Simulation summary

Mn on an Al site at the Σ9 (221)[1-10] symmetric tilt grain boundary of CsCl-structured RuAl, Al substitutional site, 1.7 Å off the boundary plane, 1 solute/0.80 nm² by r2SCAN (remark: not checked against measurements) → energy of the segregated solute minus that of the solute on a substitutional site in bulk RuAl -0.03 eV
Co in place of Al at the RuAl(110) / 3C-SiC(111) (Si-terminated) coincidence interface, substituting on the most open Al site, one solute atom per 1.64 nm², matched at 13:20 surface cells, rotated by 16.1°, SiC strained by 0.8% and -1.3% by r2SCAN (remark: not checked against measurements; an idealized interface, with no sites tried inside the SiC) → energy of the segregated solute minus that of the solute on a substitutional site in bulk RuAl -0.06 eV